DFT results

* IrLaMgGe2, (100)-oriented film, about 12 Å thick, with Y for the outermost La: HSE06 work function 3.85 eV
* Cu10NiCo3 (space group C2): MACE-MPA-0 (machine-learned potential) volume 11.7 Å³ per atom
* Mg3Sr4 (space group Cmmm), In_Mg, 1 in 12: r2SCAN density of states within about 0.4 eV of the Fermi level 1.000 states/eV per atom
* Cu2HgSnTe4 (space group I-42m), Se substituting for Hg, 1 in 4: r2SCAN calculated gap between filled and empty levels 0.054 eV
* Na2GeHfSe4 (space group P2/m): PBEsol calculated widest gap near the Fermi level 0.245 eV, calculated gap between filled and empty levels 0.245 eV
* Bi2AgRuO6 (space group R3), neutral F_i, 30-atom cell, from the pure elements: HSE06 (remark: doubtful: it includes the strain energy of another functional's geometry) formation energy -0.39 eV
* Ru2Cr (space group Pnma), (010) slab, 4.0 Å film: PBEsol surface energy 2.88 J/m²
* Ni2Co3V (space group C2/m): SevenNet-0 (machine-learned potential) (remark: doubtful: it relaxed to a cell whose proportions differ from the given one's by over 8%) shear modulus (Hill average) 55.79 GPa, Young's modulus (Hill average) 150.3 GPa, highest zone-centre vibration of the computed cell 282.9 cm⁻¹, energy of mixing from VNi5 and VCo5 in the C2/m structure 22.53 meV/atom, Poisson's ratio (Hill average) 0.347, longitudinal speed of sound in a polycrystal 5.194 km/s
* NaGeP (space group P6_3mc), (11-20) slab, 10.9 Å film: PBEsol electron affinity 3.15 eV
* Nb10Ta5ScC8 (space group Pm), close pair: r2SCAN density of states within about 0.4 eV of the Fermi level 0.425 states/eV per atom
* V2Nb3C2N3 (space group P3m1), Ta_Nb (site 1 of 3), 1 in 12: PBEsol substitution energy -0.06 eV
* Ti3AlC (space group Cmcm), neutral Al interstitial, 30-atom cell, from the pure elements: HSE06 (remark: doubtful: it includes the strain energy of another functional's geometry) formation energy 2.94 eV
* FeTaB (space group P-62m): vdW-DF2 density of states within about 0.2 eV of the Fermi level 0.620 states/eV per atom
* Al2Cu4Y (space group I4/mmm), (101) slab, 7.9 Å film: PET-OMat-S (machine-learned potential) surface energy 1.41 J/m²
* InGeI3 (space group Cmcm): r2SCAN formation energy -0.52 eV per atom
* CsCl-type GaRh, (110) slab, 10.6 Å film: WC (remark: doubtful: it includes the strain energy of another functional's geometry) surface energy 1.40 J/m²
* HfRh6Ga (space group P4/mmm), neutral Rh-on-Hf antisite, 32-atom cell, from the pure elements: r2SCAN+D3(BJ)-ATM formation energy 3.28 eV
* LiC2HO2 (space group P-1), (010) slab, 14.1 Å film: PBEsol calculated band gap 2.99 eV
* LuTeH (space group P-6m2), (11-20) slab, 7.7 Å film: HISS electron affinity 3.24 eV
* Ti4Hf3N7 (space group I4mm): AM05 density of states within about 0.4 eV of the Fermi level 0.394 states/eV per atom
* ZrPtSSe3 (space group Pm), sheet, 1 layer: HSE06+D3 mean distance to the nearest neighbour 2.488 Å, height between the outermost atoms 3.236 Å, lattice constant a 3.679 Å, lattice constant b 6.098 Å
* SbS (space group Cm): LDA (remark: doubtful) density of states within about 0.4 eV of the Fermi level 0.161 states/eV per atom
* CuSiO3 (space group Pmma), Ge_O (2-fold site), 1 in 24: r2SCAN+rVV10 (remark: not the ground state) substitution energy 7.46 eV
* Sc2SiO5 (space group I4_1/amd), neutral V_Sc, 32-atom cell: PBEsol net spin moment of the cell 2.999 μB, largest spin moment on one atom 0.357 μB
* RhTiP (space group P-62m), (10-10) slab, 21.5 Å film: MS-PBEl density of states within about 0.2 eV of the Fermi level 0.711 states/eV per atom
* InZn2Sc3 (space group P4/mmm): PET-OMat-S (machine-learned potential) volume 20.1 Å³ per atom
* SrAu2Zn2 (space group I4/mmm), (100) surface, 4.2 Å film: optB86b-vdW (remark: doubtful: the k-mesh, or the interpolation on it, may be too coarse) work function 3.61 eV
* Re6Cs4Se13 (space group C2/c), W_Re (site 2 of 3), 1 in 12: AM05 (remark: doubtful: it includes the strain energy of another functional's geometry) substitution energy 0.07 eV
* ordered GeS0.375Te0.625 (space group Pm), neutral Ge_Te (site 1 of 5), 32-atom cell: PBEsol mean outward shift of the defect site's first shell of neighbours -0.096 Å, largest shift of a host atom 0.410 Å
* Al4PtCa (space group Cmcm), (110) slab, 4.0 Å film: vdW-DF-cx (remark: doubtful: it includes the strain energy of another functional's geometry) surface energy 1.44 J/m²
* ordered VPtS1.5Se2.5 (space group P1), Sb_V (next to 3 S and 3 Se), 1 in 4: rVV10 substitution energy 2.03 eV
* ordered In0.5Al0.5P0.75As0.25 (space group Cmm2), Cd_Al, 1 in 8: r2SCAN lattice constant a 8.129 Å, lattice constant b 8.157 Å, lattice constant c 5.760 Å, mean distance from the doped site to its 4 nearest neighbours 2.570 Å, change in volume per atom 1.302 %